With TASK, we obtain for interstitial H near the interface of Hf0.5Zr0.5O2/SiO2 on Si(001) (0.7 Angstrom into the amorphous SiO2 layer from interface 2, the first SiO2–Hf0.5Zr0.5O2 interface, bonded to 1 O at charge +1, to 1 Hf at charge -1) (remark: one site in one model; its depth differs with its charge; the same calculation in HSE06 missed its lab check) a transition level above valence band of Si (+1/-1) of 0.15 eV.

With TASK, we obtain for an O vacancy with added H and OH near the interface of SiO2 on Si(001) (model 2) (0.8 Å into the Si from interface 1) (remark: one site in one model; one charge is only metastable; a lower structure may be missing; the same calculation in HSE06 missed its lab check) a transition level above valence band of Si (+2/0) of -0.80 eV and a transition level above valence band of Si (+1/0) of -1.63 eV.

With HISS, we obtain for Si-site Pt complexed with H in the vicinity of the Si(001)–Si4O5N2 interface (d_int = 3.4 Å (in Si, from interface #1)) (remark: one site in one model; not checked against measurements) a transition level above valence band of Si (+1/0) of 0.36 eV and a transition level above valence band of Si (0/-1) of 0.76 eV.

Calculations on the oxygen–nitrogen-vacancy complex in the vicinity of the Si(001)–Si3N4 interface (2.1 Å deep in a-Si3N4, measured from interface 1) with HSE06 hybrid DFT (remark: one site in one model; includes a wider rearrangement of the stack; the defect moves or rebonds away from this site; this method missed its lab check) yield a transition level above valence band of Si (+1/-1) of 0.50 eV.

With r2SCAN meta-GGA, we obtain for a Si vacancy near the interface of Al2O3 on Si(001) (4.6 Å into the Si from interface 2, the lower (001) face of Si against Al2O3, at a site bonded to 4 Si) (remark: one site in one model; a metastable level in HSE06; a nearby site is lower; a lower state of another sort isn't counted; not converged with the cell's size; the same calculation in HSE06 missed its lab check) a transition level above valence band of Si (0/-2) of 0.55 eV.

Calculations on an O vacancy near an interface of the HfO2/SiO2/Si(001) stack (0.1 Å inside a-SiO2, from interface 3, the second interface of SiO2 with HfO2, at a 3-fold Hf-coordinated site) with r2SCAN meta-GGA (remark: one site in one model; the same calculation in HSE06 missed its lab check) yield a transition level above valence band of Si (+1/0) of 0.15 eV.

With HSE06 hybrid DFT, we obtain for interstitial H near the interface of HfO2 on Si(001) (0.6 Å into the amorphous HfO2 from interface 2, the lower (001) face of Si against HfO2, bonded to 1 O at charge +1, bonded to 1 Si at charge -1) (remark: one site in one model; one charge is only metastable; this method missed its lab check) a transition level above valence band of Si (+1/0) of 1.69 eV, a transition level below conduction band of Si (+1/0) of -0.57 eV, a transition level above valence band of amorphous HfO2 (+1/0) of 4.54 eV, a transition level below conduction band of amorphous HfO2 (+1/0) of 1.01 eV, a transition level above valence band of Si (0/-1) of -0.08 eV and a transition level below conduction band of Si (0/-1) of 1.21 eV.

With TASK, we obtain for a Si vacancy near the Si2N2O/Si(001) interface (depth 9.0 Å in Si (interface 2), site coordinated by 4 Si) (remark: one site in one model; the defect moves or rebonds away from this site; the same calculation in HSE06 missed its lab check) a transition level above valence band of Si (-1/-2) of 0.78 eV.

Calculations on an O vacancy near an interface of the Al2O3/SiO2/Si(001) stack (0.9 Å inside the a-SiO2 layer, measured from interface 4 at the lower Si (001) face, site with 2 Si neighbours) with HISS (remark: one site in one model; one charge is only metastable; includes a wider rearrangement of the stack; the same calculation in HSE06 missed its lab check) yield a transition level above valence band of Si (+2/0) of -0.58 eV.